Calculated properties

With the Bethe-Salpeter equation (on r2SCAN's bands, from G0W0's gap), we obtain for BaB4O7 [R-3] (gap: G0W0) a calculated energy of the lowest optically active exciton (with E_g from G0W0) of 7.17 eV.